Calculated properties

formula	symmetry	case	theory	remark	result	experimental value
niobium diselenide	-	two-dimensional structure	PBE	-	density of states within about 0.2 eV of the Fermi level 0.907 states/eV per atom	-
cadmium sulfide	P3<sub>2</sub>21, #154	-	PET-MAD-S 1.6+D3(BJ) (machine-learned potential)	doubtful: the cell is unstable against strain in DFT	bulk modulus 84 GPa	CdS (hexagonal, P63mc): bulk modulus = 59 GPa (293 K, polycrystal average from single-crystal data)
VNbCN	P3m1	-	PBEsol	-	volume 10 Å³/atom	-
purple gold (AuAl<sub>2</sub>)	-	-	PBE	-	density of states within about 0.2 eV of the Fermi level 0.306 states/eV per atom; mean Fermi velocity 10.88 10⁵ m/s; shear modulus (Hill average) 40.22 GPa; Young's modulus (Hill average) 107.2 GPa; elastic constant C11 144.0 GPa; elastic constant C12 88.13 GPa	-